Computed values

r²SCAN gives dhcp Cu a CIE L* of 87, an a* coordinate in CIELAB color space of -1, a b* value of 6 and a C* of 6.

r²SCAN predicts that Al2Ru2LaB (P4/mmm) has a CIE L* of 71, an a* coordinate in CIELAB color space of 2, a b* value of 4 and a C* of 4.